Calculated properties

An O atom (bonded to 1 In and 3 Zn; 3.31 Å from the defect) at an O vacancy holding one H (charge +1; as H on metal; the missing O was bonded to 2 In and 2 Zn; nearest metals Zn at 1.9 Å, In at 2.3 Å, Zn at 2.6 Å, In at 2.7 Å and Zn at 3.1 Å) in a-InZnO (In:Zn = 1:2) was studied in HSE06 on r2SCAN geometries (remark: such values missed their lab check; a learned potential made the glass), where its quadrupole coupling C_Q of ¹⁷O equals -2.62 MHz. Within r2SCAN, an O atom (bonded to 4 Zn at 1.94 to 2.02 Å) (the higher in coupling of 2 such) in a-InZnO (In:Zn = 1:5) (quenched sample no. 4, free of defects) (remark: such values missed their lab check; a learned potential made the glass) is found to have a quadrupole coupling C_Q of ¹⁷O of 1.36 MHz and a field-gradient asymmetry η of 0.85. An O atom (of a hydroxyl; neighbours Zn at 2.23 Å (which has 5 O), Ga at 2.32 Å (5 O), In at 2.39 Å (6 O), In at 2.45 Å (6 O); H at 0.971 Å; 0.97 Å from the defect) at an O vacancy holding two H (charge +2; as one H on metal and a hydroxyl; the missing O was bonded to 1 In and 2 Ga; nearest metals Ga at 1.9 Å, In at 2.1 Å, Ga at 2.5 Å, In at 3.1 Å and Ga at 3.5 Å) in amorphous InGaZnO_x (In/Ga/Zn molar ratio 2/3/1) was studied in HSE06 on r2SCAN geometries (remark: such values missed their lab check; a learned potential made the glass), where its quadrupole coupling C_Q of ¹⁷O equals -6.42 MHz and its field-gradient asymmetry η equals 0.29. Within HSE06 on r2SCAN geometries, an O atom (bonded to 2 Ga and 1 Zn; 3.25 Å from the defect) at an O vacancy (charge +2; the missing O was bonded to 3 Ga; nearest metals Ga at 1.7 Å, Ga at 2.3 Å, Ga at 2.3 Å, Ga at 3.4 Å and Ga at 3.6 Å) in amorphous InGaZnO_x (In/Ga/Zn molar ratio 1/4/1) (remark: such values missed their lab check; a learned potential made the glass) is found to have a quadrupole coupling C_Q of ¹⁷O of -5.04 MHz. An O atom (bonded to 2 In and 1 Ga; 3.78 Å from the defect) at interstitial H (charge -1; as H on metal; nearest metals In at 1.9 Å, In at 1.9 Å, Zn at 2.3 Å, In at 2.7 Å and Ga at 3.3 Å) in amorphous InGaZnO_x (In/Ga/Zn molar ratio 3/2/1) was studied in r2SCAN (remark: such values missed their lab check; a learned potential made the glass; usually not the lowest form at this charge), where its quadrupole coupling C_Q of ¹⁷O equals 5.88 MHz and its field-gradient asymmetry η equals 0.24. An O atom (bonded to 3 In; 3.81 Å from the defect) at an O vacancy with one H 4.1 Å away (charge +1; as H on metal; the missing O was bonded to 4 In; the metals nearest to the vacant site are In at 2.2 Å, In at 2.3 Å, In at 2.5 Å, In at 2.7 Å and Zn at 2.9 Å) in a-InZnO (In:Zn = 5:1) was studied in r2SCAN (remark: such values missed their lab check; a learned potential made the glass), where its quadrupole coupling C_Q of ¹⁷O equals 5.43 MHz and its field-gradient asymmetry η equals 0.35. An O atom (bonded to 2 In and 2 Ga; 3.43 Å from the defect) at an O vacancy with one H 3.2 Å away (charge -1; as H on metal; the missing O was bonded to 4 In; the metals nearest to the vacant site are In at 1.8 Å, In at 1.8 Å, In at 2.4 Å, In at 3.8 Å and In at 3.8 Å) in a-InGaO (In:Ga = 3:1) was studied in r2SCAN (remark: such values missed their lab check; a learned potential made the glass; metals trap two of the electrons, and in HSE06 such forms are almost never as stable as charge +1), where its quadrupole coupling C_Q of ¹⁷O equals -2.58 MHz and its field-gradient asymmetry η equals 0.19. An O atom (bonded to 4 In at 2.07 to 2.22 Å) in amorphous InGaZnO_x (In/Ga/Zn molar ratio 10/1/1) (quenched sample no. 6, free of defects) was studied in r2SCAN (remark: such values missed their lab check; a learned potential made the glass), where its quadrupole coupling C_Q of ¹⁷O equals 2.65 MHz and its field-gradient asymmetry η equals 0.82. Within HSE06 on r2SCAN geometries, an O atom (bonded to 1 In and 2 Ga; 2.86 Å from the defect) at an O vacancy with one H 3.2 Å away (charge -1; as H on metal; the missing O was bonded to 3 In and 1 Ga; the metals nearest to the vacant site are Zn at 1.4 Å, In at 1.8 Å, In at 2.3 Å, Ga at 3.0 Å and Ga at 3.5 Å) in InGaZnO₄ (amorphous, low density, 5.53 g/cm³) (remark: such values missed their lab check; a learned potential made the glass; metals trap two of the electrons, and in HSE06 such forms are almost never as stable as charge +1; includes a lasting rearrangement of the glass) is found to have a quadrupole coupling C_Q of ¹⁷O of 3.71 MHz. Within HSE06 on r2SCAN geometries, an O atom (bonded to 2 In and 2 Ga; 3.51 Å from the defect) at interstitial H (charge -1; as a hydroxyl; nearest metals Ga at 2.5 Å, Ga at 2.6 Å, In at 2.9 Å, In at 3.1 Å and Ga at 3.3 Å) in a-InGaO (In:Ga = 1:2) (remark: such values missed their lab check; a learned potential made the glass; it may ionize in a larger cell; metals trap two of the electrons, and in HSE06 such forms are almost never as stable as charge +1) is found to have a quadrupole coupling C_Q of ¹⁷O of -2.13 MHz. Within HSE06 on r2SCAN geometries, an O atom (bonded to 1 Ga and 3 Zn at 1.90 to 2.03 Å) in a-GaZnO (Ga:Zn = 1:1) (quenched sample no. 3, free of defects) (remark: such values missed their lab check; a learned potential made the glass) is found to have a quadrupole coupling C_Q of ¹⁷O of 3.07 MHz. Within HSE06 on r2SCAN geometries, an O atom (bonded to 2 In, 1 Ga and 1 Zn at 1.87 to 2.43 Å) in amorphous InGaZnO_x (In/Ga/Zn molar ratio 2/1/3) (quenched sample no. 6, free of defects) (remark: such values missed their lab check; a learned potential made the glass) is found to have a quadrupole coupling C_Q of ¹⁷O of -3.36 MHz. An O atom (bonded to 4 In; 3.43 Å from the defect) at an O vacancy (charge 0; the missing O was bonded to 4 In; nearest metals In at 1.8 Å, In at 1.9 Å, In at 2.4 Å, In at 2.5 Å and Ga at 3.5 Å) in amorphous In-Ga oxide (In:Ga = 2:1) was studied in r2SCAN (remark: such values missed their lab check; a learned potential made the glass), where its quadrupole coupling C_Q of ¹⁷O equals 3.04 MHz and its field-gradient asymmetry η equals 0.37. Within HSE06 on r2SCAN geometries, an O atom (bonded to 2 Ga and 1 Zn; 3.51 Å from the defect) at an O vacancy (charge 0; the missing O was bonded to 3 Ga and 1 Zn; nearest metals Ga at 1.6 Å, Ga at 1.7 Å, Ga at 2.1 Å, Zn at 2.4 Å and Ga at 3.1 Å) in a-GaZnO (Ga:Zn = 1:2) (remark: such values missed their lab check; a learned potential made the glass) is found to have a quadrupole coupling C_Q of ¹⁷O of 5.77 MHz. An O atom (bonded to 2 Ga and 1 Zn at 1.86 to 1.95 Å) in amorphous Ga-Zn oxide (Ga:Zn = 5:1) (defect-free, quenched sample 3) was studied in HSE06 on r2SCAN geometries (remark: such values missed their lab check; a learned potential made the glass), where its quadrupole coupling C_Q of ¹⁷O equals 3.72 MHz. Within HSE06 on r2SCAN geometries, an O atom (bonded to 3 Ga; to 4 Ga without the defect; 1.79 Å from the defect) at an O vacancy with one H 2.9 Å away (charge -1; as H on metal; the missing O was bonded to 4 Ga; the metals nearest to the vacant site are Ga at 1.4 Å, Ga at 1.5 Å, Ga at 2.4 Å, Ga at 3.5 Å and Ga at 3.8 Å) in a-InGaO (In:Ga = 1:5) (remark: such values missed their lab check; a learned potential made the glass; metals trap two of the electrons, and in HSE06 such forms are almost never as stable as charge +1) is found to have a quadrupole coupling C_Q of ¹⁷O of 4.79 MHz.